Calculations on an O atom (neighbours Ga at 1.99 Å (which has 5 O), In at 2.07 Å (5 O), In at 2.07 Å (4 O); 3.12 Å from the defect) at an O vacancy holding one H (charge +1; as H on metal; the missing O was bonded to 2 In, 1 Ga and 1 Zn; nearest metals In at 2.0 Å, Zn at 2.2 Å, In at 2.8 Å, Ga at 3.3 Å and Ga at 3.5 Å) in InGaZnO$_{4}$ quenched into the amorphous state at 270 K ps⁻¹ with HSE06 ΔSCF on r2SCAN geometries (remark: not checked against measurements; a learned potential made the glass; includes a lasting rearrangement of the glass; without the cell's charged background, about 0.2 eV higher per unit of positive charge) yield an oxygen 1s core-level binding energy minus its mean value in the film without defects of -0.07 eV.